DFT results

r2SCAN+D4 gives the (110) Na₅Cl₄Br surface in C2/m (d_slab = 11.4 Å) an ionization potential of 6.61 eV. PBEsol gives the (100) surface of potassium sodium niobium selenide K₂NaNbSe₄ in I4̄2m (d_slab = 15.9 Å) (remark: doubtful: the cells may differ in a second way, such as a distortion that only some of them made, so their differences needn't come from the stated change) an ionization potential of 5.65 eV. PBEsol predicts that the (010) surface of CdZn3Te4 in Cm (6.5 Å film) has an ionization potential of 5.22 eV. HSE06 gives the (010) surface of barium lanthanum silver sulfide BaLaAgS₃ in P2₁/m (d_slab = 6.4 Å) an ionization potential of 4.78 eV. HSE12s predicts that an ultrathin sheet of CdGeBr₄ in C2/m (1-layer) has an ionization potential of 7.09 eV. optB88-vdW gives the (0001) surface of Na2Li2PbSb2 in R-3m (8.4 Å film) an ionization potential of 2.86 eV. HSE12s predicts that the (112̄0) surface of calcium magnesium phosphide CaMg₅P₄ in P3̄m1 (d_slab = 8.4 Å) has an ionization potential of 4.75 eV. PBEsol predicts that the (100) Pb₄S₃Se surface in Pmmn (d_slab = 4.2 Å) has an ionization potential of 4.79 eV. r2SCAN predicts that substitutional P on the S site in a sheet of NbS₂H (site fraction 1/18) (remark: doubtful) has an ionization potential of 6.84 eV. r2SCAN predicts that the (001) Li₂TeS₃ surface in P2₁/c (d_slab = 7.7 Å) has an ionization potential of 5.79 eV. WC predicts that the (001) surface of cesium aluminum selenide CsAlSe₂ in C2/c (d_slab = 11.1 Å) has an ionization potential of 5.02 eV. r2SCAN predicts that the (100) surface of rubidium lithium zinc oxide RbLiZnO₂ in C2/m (d_slab = 14.3 Å) has an ionization potential of 2.89 eV.